Simulation summary

| formula | space group | theory | remark | formation energy per atom [eV per atom] |
|---|---|---|---|---|
| WTaSe<sub>3</sub>Te | P3m1 | r2SCAN+D3(BJ)-ATM | - | -0.59 |
| ordered Ag<sub>2</sub>Si<sub>0.5</sub>Ge<sub>0.5</sub>S<sub>3</sub> | Cm | LDA | doubtful: it includes the strain energy of another functional's geometry | -0.32 |